At the r²SCAN level, NbSnTiV (F4̄3m) shows an interband ε2 at 3 eV of 29 and an interband ε2 at 5 eV of 11.
According to r2SCAN+rVV10, Ag₃S₄Zr (P4̄3m) has a stiffness coefficient c11 of 57.7 GPa, a stiffness coefficient c12 of 11.2 GPa and a stiffness coefficient c44 of 3.7 GPa.
At the r²SCAN level, GaSc₆Zn₂ (Immm) shows a reflectance at 450 nm of 49 %, a reflectance at 550 nm of 54 %, a reflectance at 633 nm of 57 % and a reflectance at 650 nm of 58 %.
According to r²SCAN, AgBaGeLiS₄ (I4̄) has an electron DOS mass mde of 0.48 mₑ, a conduction band effective density of states Nc at 300 K of 8.3e+18 cm^-3, an energy difference between the first and second conduction bands of 1.93 eV, a valence-band hole effective mass of 0.92 mₑ, a mdh* of 0.89 mₑ and an effective density of states in the valence band at 300 K of 2.1e+19 cm^-3.
At the r2SCAN+rVV10 level, La6As2Se3S (C2/m) shows a resistivity–mean free path product along the worst axis of 25.6 ×10⁻¹⁶ Ω m².
At the r²SCAN level, As₄Ca₃Ni₄ (Pmmm) shows a resistivity–mean free path product along the worst axis of 44.0 ×10⁻¹⁶ Ω m².
According to r²SCAN, Li4GaAl3O8 (R-3m) has an in-plane (ab) electron effective mass of 0.46 mₑ and an electron m* (∥ c) of 0.85 mₑ.
At the r²SCAN level, Ga₄InZn₂ (Immm) shows a Zn-3d N(EF) per eV per Zn atom of 0.012, an In-5s N(EF) per eV per In atom of 0.19, an In-5p N(EF) per eV per In atom of 0.22, a Ga-4s N(EF) per eV per Ga atom of 0.082 and a Ga-4p N(EF) per eV per Ga atom of 0.35.
At the r²SCAN level, Pd3Ge4 (R-3m) shows a mean atoms-in-molecules (AIM) basin volume for Pd of 18.0 Å^3 and a mean atoms-in-molecules (AIM) basin volume for Ge of 16.9 Å^3.
At the r²SCAN level, La₃Ru (Cmcm) shows a La-5d N(EF) per eV per La atom of 1.09, a La-4f N(EF) per eV per La atom of 0.12 and a Ru-4d N(EF) per eV per Ru atom of 0.52.
At the r²SCAN level, GaPt₄Y₂Zn₃ (P4̄m2) shows a CIELAB lightness of 81, a CIE 1976 a* coordinate of -1, a b* coordinate in CIELAB colour space of 14 and a CIE 1976 a,b chroma of 14.
At the r2SCAN+rVV10 level, N₂Sb₃Sr₂Y₄ (I4/mmm) shows an electric field gradient Vzz at Sr of -5.67 ×10²¹ V/m², a strontium electric field gradient (EFG) asymmetry parameter of 0.00, a Sr quadrupolar coupling constant CQ (absolute value) of 41.8 MHz, a highest nuclear quadrupole resonance frequency of strontium of 6.97 MHz, an electric field gradient Vzz at Y of -19.4 ×10²¹ V/m² and an yttrium electric field gradient (EFG) asymmetry parameter of 0.03.
At the r²SCAN level, AlAuNd (Pnma) shows a mean atomic volume of 22.2 A^3/atom.
According to r2SCAN+U, MnO₆SnW (P3̄1c) has an absolute value of the spin moment μS at the Mn site (SOC included) of 4.33 μ_B.
At the r²SCAN level, Al₂PtZn (Cmcm) shows a reflectance at 450 nm of 55 %, a reflectance at 550 nm of 52 %, a reflectance at 633 nm of 58 % and a reflectance at 650 nm of 59 %.
According to r²SCAN, Ru₄Ti₃V (Pmmm) has a Ti-3d N(EF) per eV per Ti atom of 0.20, a V-3d N(EF) per eV per V atom of 1.04 and a Ru-4d N(EF) per eV per Ru atom of 0.19.